r²SCAN predicts that monoclinic V9Nb2 (space group No. 12) (at 12 GPa) has an average volume per atom of 13.4 A^3/atom.
r²SCAN+SOC gives tetragonal La12Sn3Al (space group No. 123) an average volume per atom of 31.9 A^3/atom.
HSE gives orthorhombic CsAlTe2 (space group No. 71) a longest Cs–neighbour distance in the first coordination sphere of 4.080 Å.
HSE06+D3 predicts that thiourea phase V (CH4N2S) has an electron band mass of 1.34 m0.
MACE-MPA-0 (machine-learned potential) gives rhombohedral NaSc2NbO6 (space group No. 146) an average volume per atom of 12.5 A^3/atom.
GGA-PBEsol gives monoclinic Mg4CdSnS6 (space group No. 10) a unit cell dimension a of 6.491 Å, a b lattice parameter of 3.755 Å, a unit-cell parameter c of 9.310 Å, a ρ of 3.811 g/cm^3, a mean NN distance of 2.623 Å and a lattice parameter β (conventional cell) of 90.13 °.
LDA gives Ti5WCo4 (space group P4/mmm) (at 5 GPa) a DOS near EF (about ±0.2 eV) of 1.027 states/eV per atom.
LDA predicts that tetragonal Ag4In3 (space group No. 139) (remark: doubtful) has a DOS near EF (about ±0.2 eV) of 0.269 states/eV per atom.
N12-SX predicts that trigonal Mo2SSeTe2 (space group No. 156) (remark: doubtful) has a calculated direct band gap of 0.470 eV.
PET-OMAD-S (machine-learned potential) predicts that orthorhombic InGaPAs (space group No. 25) ((001) biaxial strain, ε = -0.8%) has an average volume per atom of 23.8 A^3/atom.
mBEEF gives rhombohedral Pb3Ge5 (space group No. 160) (remark: doubtful: it includes the strain energy of another functional's geometry) an E_f of 0.20 eV atom⁻¹.
HSE gives Cs2ScAgBr6 (space group Fm-3m) a ρ of 4.371 g/cm^3, a mean NN distance of 2.933 Å, a unit cell dimension a of 11.09 Å and a mean first-shell distance ⟨R⟩ for the Br site of 2.657 Å.
r²SCAN gives tetragonal ScMnPd2 (space group No. 123) an E_f of -0.73 eV atom⁻¹.
r²SCAN+D4 predicts that cubic BeO2 (space group No. 205) has a calculated direct band gap of 4.940 eV.
r²SCAN gives trigonal Ga5AlAs4Sb2 (space group No. 156) ((0001) biaxial strain, ε = +2.4%) an average volume per atom of 25.8 A^3/atom.
r²SCAN gives tetragonal TaFeNi2 (space group No. 139) a ρ of 11.87 g/cm^3, a mean NN distance of 2.576 Å, a unit cell dimension a of 3.643 Å, a unit-cell parameter c of 7.467 Å and a min. NN distance for Ni of 2.576 Å.